Calculated properties

According to r²SCAN, Fe$_{2}$CrSe$_{4}$ (space group Cm) has an average partial charge on iron by Bader partitioning of 1.02 e, an average partial charge on chromium by Bader partitioning of 1.23 e and an average partial charge on selenium by Bader partitioning of -0.82 e.

At the r²SCAN level, Mg2ZnGa8 (space group P4/mmm) shows a per-atom electron population of the occupied Zn(3d) states of 9.9, a band center ε_3d − E$_{F}$ of occupied Zn states of -7.97 eV, a per-atom electron population of the occupied Ga(4s) states of 1.3, a band center ε_4s − E$_{F}$ of occupied Ga states of -5.80 eV, a per-atom electron population of the occupied Ga(4p) states of 2.2 and a band center ε_4p − E$_{F}$ of occupied Ga states of -3.92 eV.